Calculated properties

[ωB97X-D3(BJ)] gaseous ZrCp(OH)3⁻, doublet, anion of: (cyclopentadienyl)trihydroxozirconium (remark: the ion is at best metastable): shortest center-to-ligand Zr-C distance = 2.518 Å, longest Zr–C distance from the central atom to a ligand = 2.602 Å, shortest center-to-ligand Zr-O distance = 2.061 Å, longest Zr–O distance from the central atom to a ligand = 2.095 Å, minimum Cp–Zr–O angle = 103 degrees, Cp-Zr-O angle (max.) = 161 degrees
[transition-state theory on rev-vdW-DF2//r2SCAN+rVV10] OH-covered Cu2O(100) (5.6 bridging OH per nm²), a model for native Cu oxide, MoCl5 adsorbed on a full inhibitor layer of acetylacetone (enol) (bound by Hacac + OH* → C5H7O2* + H2O; 2.8 per nm²), less one molecule per cell,, supercell area 1.43 nm², p_gas = 10 Pa (remark: not checked against measurements; with estimated vibrations): log10 of the fractional coverage of physisorbed or chemisorbed intact molecules in equilibrium with the gas at 400 °C, not counting reactions = -0.1
[r2SCAN+rVV10] otherwise hydrogen-terminated Si(110) surface, band of the symmetric Ge-H stretch of GeH3 bonded to Ge (one mode per cell) at the reacting site before the step GeH3* → GeH* + H2(g) (at two bonded surface atoms (Ge-GeH3 and Ge-H)), simulation cell of 1.3 nm²: harmonic normal-mode frequency = 2114 cm-1, ν_anh (Morse estimate) = 2036 cm-1, harmonic frequency with H replaced by D = 1499 cm-1
[r2SCAN+rVV10] substrate-free ZrO2 film with a thickness of 8 cation layers, cut parallel to the (101) plane of the polar Pca21 crystal, polar axis along c, under -3% biaxial strain, 1 OH⁻ adsorbed on the positive surface and 1 H⁺ on the negative surface per 35 Å² cell (remark: not checked against measurements; rough, as the bare film leaves this phase): H2O adsorption energy per pair of charges placed on the faces, relative to the clean slab (negative if exothermic) = -2.950 eV
[CCSD(T)//ωB97X-D3(BJ)] gas-phase negative ion formation via e⁻ + WSF3 → WF3⁻ + S (remark: not checked against measurements; some of this molecule's thresholds have a large triples correction): thermochemical threshold at 0 K = 3.60 eV
[r2SCAN+rVV10//rev-vdW-DF2] the reaction cyclo[C(CC)CHCHC(CH)CHCH]* → cyclo[C(C)CHCHC(CC)CHCH]* + H* on Ru(0001) (remark: not checked against measurements): energy of reaction with all species adsorbed separately = -0.22 eV
[r2SCAN+rVV10] wurtzite-structure Al0.67Sc0.33N with 16.7% of its cation sites occupied by Gd, zero stress, one Al24Sc16Gd8N48 special quasirandom structure (SQS): Al effective coordination number = 3.9, mean Al bond length = 1.921 Å, Sc effective coordination number = 4.0, mean Sc bond length = 2.102 Å, Gd effective coordination number = 4.1, mean Gd bond length = 2.260 Å
[r2SCAN] amorphous In-Ga-Zn-O (In:Ga:Zn = 5:1:6), O atom (bonded to 2 In and 2 Zn; 2.09 Å from the defect) at an O vacancy holding one H (charge -1; as H on metal; the missing O was bonded to 2 In and 2 Zn; nearest metals Zn at 1.8 Å, In at 2.0 Å, Zn at 2.3 Å, In at 2.7 Å and In at 3.7 Å) (remark: such values missed their lab check; a learned potential made the glass; it may ionize in a larger cell; metals trap two of the electrons, and in HSE06 such forms are almost never as stable as charge +1): NQCC C_Q for ¹⁷O = 2.69 MHz, asymmetry ηQ of the quadrupole coupling tensor = 0.40